Computed values

We ran DD-PBE0 on HSE06 geometries on the Oᵢ-Si_Ga complex in Ga1 In1 O4 Zn1 [P2/m] (Ga and Zn ordered in rows, charge 0, spin 1/2, about C1 symmetry, nucleus: Ga with 5 O at 1.83 to 2.16 Å, 3.46 Å from the atom with the most spin) (remark: this charge is never the stable one) and found that its ⁶⁹Ga quadrupolar coupling constant CQ is -28.1 MHz and its spin density integrated over the atom's Voronoi cell is -0.001 electrons.
We ran optB88-vdW//r²SCAN+rVV10 on the reaction O-H* + Ru(tmm)(CO)3 → O-Ru(CO)3(tmm·H)* (Ru(tmm)(CO)3 = tricarbonyl(trimethylenemethane)ruthenium) at a full inhibitor layer of 1,2,4-triazole (bound by triazole + OH* → C2H2N3* + H2O; 3.4 per nm²), less one molecule per cell, on amorphous SiO2 with 4.1 OH per nm² (1.45 nm² cell) (remark: not checked against measurements; one patch of a glass that a learned potential made; the slab has a lower form) and found that its ΔE‡ relative to the separated reactants is 0.58 eV, its activation energy from the adsorbed state is 1.43 eV, its ΔETS, inhibited minus uninhibited surface, each at its best site is 0.68 eV and its reaction energy with the products still adsorbed, referenced to the separated reactants is -0.68 eV.